First-principles data

- ScPS [P4/nmm]: DFT (r2SCAN) ρ_calc 3.59 g cm⁻³, signed distance to the hull of all other phases (positive above) 45 meV per atom, cohesive energy (E_coh) 5.01 eV per atom, total DOS at the Fermi energy 0.09 per eV per atom
- Ba4Fe3O7 [Immm]: r2SCAN+U ρ_calc 5.94 g cm⁻³, signed distance to the hull of all other phases (positive above) 34 meV per atom
- KAg2BS3 [C2/c, no. 15]: r2SCAN+rVV10 ρ_calc 4.15 g cm⁻³, signed distance to the hull of all other phases (positive above) 73 meV per atom, cohesive energy (E_coh) 3.81 eV per atom
- Li3AlH6 [R-3, no. 148]: DFT (r2SCAN) ρ_calc 1.03 g cm⁻³, signed distance to the hull of all other phases (positive above) -31 meV per atom, cohesive energy (E_coh) 2.57 eV per atom; vs measured: density = 1.02 g/cm³
- TiFe2P2 [P-3m1]: DFT (r2SCAN) ρ_calc 5.45 g cm⁻³, signed distance to the hull of all other phases (positive above) 132 meV per atom, cohesive energy (E_coh) 4.80 eV per atom, total DOS at the Fermi energy 0.74 per eV per atom
- Th(PO4)F [P21/c, no. 14]: DFT (r2SCAN) ρ_calc 6.24 g cm⁻³, cohesive energy (E_coh) 6.48 eV per atom
- Li8Pd9Pb3 [C2/m, no. 12]: DFT (PBE) ρ_calc 7.59 g cm⁻³, signed distance to the hull of all other phases (positive above) 64 meV per atom, cohesive energy (E_coh) 3.11 eV per atom, total DOS at the Fermi energy 0.44 per eV per atom
- Li5Cu3Re8O32 [P2, no. 3]: DFT (r2SCAN) ρ_calc 3.13 g cm⁻³, signed distance to the hull of all other phases (positive above) 28 meV per atom, cohesive energy (E_coh) 5.32 eV per atom
- Ag2CrF6 [P42/mnm, no. 136]: r2SCAN+U ρ_calc 5.01 g cm⁻³, total DOS at the Fermi energy 0.525 per eV per atom
- ZrTlB [P63/mmc, no. 194]: DFT (r2SCAN) ρ_calc 9.95 g cm⁻³, cohesive energy (E_coh) 5.17 eV per atom, total DOS at the Fermi energy 0.32 per eV per atom
- rhombohedral Th2Fe7 [R-3m, no. 166]: DFT (r2SCAN) ρ_calc 9.86 g cm⁻³, signed distance to the hull of all other phases (positive above) 35 meV per atom, cohesive energy (E_coh) 4.91 eV per atom, total DOS at the Fermi energy 0.76 per eV per atom
- BiSeCl [Pnma]: DFT (PBE) ρ_calc 5.59 g cm⁻³, signed distance to the hull of all other phases (positive above) 19 meV per atom, cohesive energy (E_coh) 2.87 eV per atom
- RbBaCrF5 [I4/mmm]: r2SCAN+U+rVV10 ρ_calc 4.62 g cm⁻³
- LiTl9Mn3F24 [R3m, no. 160]: r2SCAN+U ρ_calc 6.58 g cm⁻³, signed distance to the hull of all other phases (positive above) 60 meV per atom
- Li47N11Te7 [Cm, no. 8]: DFT (r2SCAN) ρ_calc 2.77 g cm⁻³, signed distance to the hull of all other phases (positive above) 28 meV per atom, cohesive energy (E_coh) 2.88 eV per atom
- KCr3O8 [C2/m]: r2SCAN+U ρ_calc 3.02 g cm⁻³
- Li4SnS4 [I-42m, no. 121]: DFT (r2SCAN) ρ_calc 2.37 g cm⁻³, signed distance to the hull of all other phases (positive above) 42 meV per atom, cohesive energy (E_coh) 3.54 eV per atom; vs measured: Li4SnS4 (orthorhombic, Pnma): density = 2.6 g/cm³ (100 K, X-ray density)
- Mo4CuB3 [I4/mcm, no. 140], NSP calculation: DFT (r2SCAN) ρ_calc 8.94 g cm⁻³, cohesive energy (E_coh) 5.89 eV per atom, total DOS at the Fermi energy 0.634 per eV per atom
- LiTlF4 [I41/a]: r2SCAN+U ρ_calc 6.76 g cm⁻³, signed distance to the hull of all other phases (positive above) -35 meV per atom
- BaGa2Te4 [I422, no. 97]: r2SCAN+rVV10 ρ_calc 5.37 g cm⁻³, signed distance to the hull of all other phases (positive above) 7 meV per atom, cohesive energy (E_coh) 3.54 eV per atom
- KNaOs2O6 [Imma, no. 74]: DFT (r2SCAN) ρ_calc 6.62 g cm⁻³, signed distance to the hull of all other phases (positive above) 64 meV per atom, cohesive energy (E_coh) 4.92 eV per atom
- NbGeSb [P4/nmm, no. 129]: DFT (r2SCAN) ρ_calc 8.31 g cm⁻³, cohesive energy (E_coh) 4.66 eV per atom, total DOS at the Fermi energy 0.234 per eV per atom
- YNi3Al2 [P6/mmm]: DFT (r2SCAN) ρ_calc 5.99 g cm⁻³, signed distance to the hull of all other phases (positive above) -12 meV per atom, cohesive energy (E_coh) 4.82 eV per atom, total DOS at the Fermi energy 0.49 per eV per atom
- Ti2RuOs [Fm-3m, no. 225]: DFT (r2SCAN) ρ_calc 11.06 g cm⁻³, signed distance to the hull of all other phases (positive above) -2 meV per atom, cohesive energy (E_coh) 6.77 eV per atom, total DOS at the Fermi energy 0.19 per eV per atom
- KFeSe2 [C2/c, no. 15]: DFT (r2SCAN) ρ_calc 3.73 g cm⁻³, signed distance to the hull of all other phases (positive above) -56 meV per atom, cohesive energy (E_coh) 3.57 eV per atom
- Os8In2P [P4/mmm]: DFT (r2SCAN) ρ_calc 17.59 g cm⁻³, signed distance to the hull of all other phases (positive above) 700 meV per atom, cohesive energy (E_coh) 6.05 eV per atom, total DOS at the Fermi energy 0.90 per eV per atom
- KLuS2 [R-3m, no. 166]: r2SCAN+rVV10 ρ_calc 4.75 g cm⁻³, cohesive energy (E_coh) 5.07 eV per atom
- Nb2IrB2 [Immm, no. 71]: DFT (PBE) ρ_calc 10.93 g cm⁻³, cohesive energy (E_coh) 7.47 eV per atom, total DOS at the Fermi energy 0.54 per eV per atom
- olivine-type Mg2SiS4: DFT (r2SCAN) ρ_calc 2.43 g cm⁻³, cohesive energy (E_coh) 4.17 eV per atom
- Hg2S [Pnma, no. 62]: r2SCAN+rVV10 ρ_calc 9.54 g cm⁻³, signed distance to the hull of all other phases (positive above) 63 meV per atom, cohesive energy (E_coh) 1.62 eV per atom
- YCrBr [P-3m1, no. 164]: r2SCAN+rVV10 ρ_calc 4.66 g cm⁻³, signed distance to the hull of all other phases (positive above) 119 meV per atom, cohesive energy (E_coh) 4.05 eV per atom, total DOS at the Fermi energy 0.29 per eV per atom
- NaIO4 [P3121]: DFT (PBE) ρ_calc 2.52 g cm⁻³, signed distance to the hull of all other phases (positive above) 148 meV per atom, cohesive energy (E_coh) 3.06 eV per atom; vs measured: NaIO4 (I41/a): density = 4.17 g/cm³